DFT results

* diamond cubic Si (space group Fd-3m), Sb on Si's site next to interstitial N, charge 0, Cs symmetry, local vibrational mode: the 2nd highest of 3: PBEsol at r²SCAN's lattice harmonic vibrational frequency (64-site supercell, single k-point) 666 cm⁻¹
* amorphous SiO2 surface carrying 4.1 × 10¹⁴ OH/cm², band of the Si-O stretch of O bonded to Hf and Si (mixed with the antisymmetric Hf-O stretch of O bonded to Hf and Si; the 3rd highest in wavenumber of 3 such; one mode per cell) at the reacting site after the step O-H* + (O)2HfCl2* → (O)3HfCl* + HCl (earlier: HfCl4 binds at O-H and loses Cl as HCl, then the grafted group loses Cl as HCl to another O-H), A_cell = 1.5 nm²: rev-vdW-DF2 (remark: such values missed their lab check in r2SCAN+rVV10; one small patch, and a learned potential made the glass; the product may have lower forms) harmonic frequency 895 cm⁻¹